Computed values

When K$_{2}$CS$_{3}$·2H$_{2}$O (space group P1, no. 1) is calculated with DFT (r2SCAN), the density ρ is 1.78 g cm⁻³ and the cohesive energy is 3.63 eV per atom.